Q: What does GGA-PBEsol give for Sb substituting for Sn in SnZnCrSe4 [Imma] (1 in 4)?
A: The electronic density of states near the Fermi level (within about 0.4 eV) is 0.298 states/eV per atom, the electron spin polarization in an energy window around EF is 21.46 %, the cell spin magnetic moment is 10.36 μB and the maximum local spin moment is 2.708 μB.

Task: estimate the r²SCAN result for NbW3MoC5 [P3m1].
Answer: electronic density of states near the Fermi level (within about 0.4 eV) 0.288 states/eV per atom

Task: estimate the r²SCAN result for the neutral point defect V_Si (site 5 of 11) in Ge4Si11C [Cm] (supercell of 32 atoms).
Answer: electronic density of states near the Fermi level (within about 0.4 eV) 0.154 states/eV per atom

Task: estimate the SOGGA result for the neutral point defect V_La in La3RhAg2In3 [P31m] (supercell of 27 atoms).
Answer: electronic density of states near the Fermi level (within about 0.4 eV) 0.838 states/eV per atom